Simulation summary

| Formula | System | Method | Remark | Result |
|---|---|---|---|---|
| Mn at the [11̄0]-tilt Σ11 (113) symmetric grain boundary in fcc Rh | replacing Rh, 1.19 solute atoms per nm² | r2SCAN + Landauer transport | this method missed its lab check on pure metals' clean boundaries; what a magnetic solute adds depends strongly on the functional; may not be converged | specific resistance of one spin channel alone (spin up) 0.445 fΩ m²; specific resistance of one spin channel alone (spin down) 0.479 fΩ m² |
| bare W(110) | reaction HfCp(NMe2)3 → C11H22HfN3* + H* (by C-H scission; HfCp(NMe2)3 = (cyclopentadienyl)tris(dimethylamido)hafnium) at a full inhibitor layer of methanethiol (bound by MeSH → CH3S* + ½ H2; 8.1 per nm²), less one molecule per cell,, 1.48 nm² cell | rev-vdW-DF2//r2SCAN+rVV10 | not checked against measurements; an unconfirmed saddle; the reference layer relaxed to a lower form | transition-state energy (relative to the separated reactants) 1.80 eV; shift of the transition-state energy by the inhibitor (inhibited less uninhibited surface, each at its best site) 4.47 eV |
| a-SiCN:H with 39 at.% H (modeled as Si₃₆N₂₂C₂₈H₅₄) | reaction Si-CH3 + H2 → Si-H + CH4 of one molecule with one Si-CH3 bond, attack on Si (linked to 1 H, 3 C) with C leaving (linked to 3 H, 1 Si, at 105°/113°/114° to the breaking bond), for one representative linkage of 1.87 Å | PBE0-D3(BJ) on r2SCAN+rVV10 geometries | the same calculation in r2SCAN+rVV10 missed its lab check on reaction energies; the glass is a bond-switching model | reaction energy (from the free gas and the empty glass, with the by-product removed to the gas, negative if favourable) -0.25 eV |
| amorphous gallium zinc oxide with an atomic Ga:Zn ratio of 1:5 | O atom (neighbours Zn at 1.90 Å (which has 4 O), Zn at 1.94 Å (3 O), Zn at 2.01 Å (4 O), Zn at 2.06 Å (3 O); 2.82 Å from the defect) at an O vacancy (charge 0; the missing O was bonded to 4 Zn; nearest metals Zn at 1.5 Å, Zn at 1.7 Å, Zn at 2.0 Å, Zn at 2.1 Å and Zn at 2.8 Å) | LAK ΔSCF on r2SCAN geometries | not checked against measurements; a learned potential made the glass | core-level O 1s binding-energy shift (relative to its element's mean in the defect-free film) -0.26 eV |